First-principles data

alpha-quartz GeO2 (space group P3121), Al on Ge's site, charge +1, spin 1, about C2 symmetry, nucleus: Ge with 4 O at 1.72 to 1.75 Å, 3.76 Å from the atom with the most spin, mean of 2 alike
functional: r2SCAN on HSE06 geometries
⁷³Ge NQCC (eQV_zz/h): 10.0 MHz
Voronoi atomic spin population ρ: -0.001 electrons